## SnGe₂ [Pmm2], neutral Vac_Ge defect (site 4 of 8), 24-atom cell, Sn-rich
DFT (r2SCAN) results
defect formation energy: 2.35 eV